First-principles data

Au2SiTe3 (No. 44) by r2SCAN+rVV10 => imaginary part of the interband dielectric function at 3 eV 12, imaginary part of the interband dielectric function at 5 eV 7.2
Ti-Mo compound TiMo3 (No. 11) by r2SCAN => imaginary part of the interband dielectric function at 3 eV 21, imaginary part of the interband dielectric function at 5 eV 16
Sr-La-Ir compound SrLaIr4 (No. 216) by r2SCAN => imaginary part of the interband dielectric function at 0.5 eV 55, imaginary part of the interband dielectric function at 0.75 eV 63, imaginary part of the interband dielectric function at 1 eV 51, imaginary part of the interband dielectric function at 1.25 eV 62, imaginary part of the interband dielectric function at 1.5 eV 62, imaginary part of the interband dielectric function at 2 eV 31
Sr-Rh-Al compound SrRhAl6 (No. 123) by r2SCAN => imaginary part of the interband dielectric function at 0.5 eV 67, imaginary part of the interband dielectric function at 0.75 eV 43, imaginary part of the interband dielectric function at 1 eV 34, imaginary part of the interband dielectric function at 1.25 eV 19, imaginary part of the interband dielectric function at 1.5 eV 16, imaginary part of the interband dielectric function at 2 eV 14
VMn2Ir (Fm-3m) by r2SCAN => imaginary part of the interband dielectric function at 3 eV 24, imaginary part of the interband dielectric function at 5 eV 10
Ca-Pt-Sn compound Ca5Pt2Sn (No. 140) by r2SCAN => imaginary part of the interband dielectric function at 0.5 eV 50, imaginary part of the interband dielectric function at 0.75 eV 26, imaginary part of the interband dielectric function at 1 eV 11, imaginary part of the interband dielectric function at 1.25 eV 10, imaginary part of the interband dielectric function at 1.5 eV 17, imaginary part of the interband dielectric function at 2 eV 16
Y5Al2As (yttrium aluminum arsenide) (No. 140) by r2SCAN => imaginary part of the interband dielectric function at 0.5 eV 44, imaginary part of the interband dielectric function at 0.75 eV 26, imaginary part of the interband dielectric function at 1 eV 30, imaginary part of the interband dielectric function at 1.25 eV 30, imaginary part of the interband dielectric function at 1.5 eV 26, imaginary part of the interband dielectric function at 2 eV 14
Y8NTe3S3 (No. 166) by r2SCAN+rVV10 => imaginary part of the interband dielectric function at 0.5 eV 33, imaginary part of the interband dielectric function at 0.75 eV 32, imaginary part of the interband dielectric function at 1 eV 26, imaginary part of the interband dielectric function at 1.25 eV 20, imaginary part of the interband dielectric function at 1.5 eV 16, imaginary part of the interband dielectric function at 2 eV 10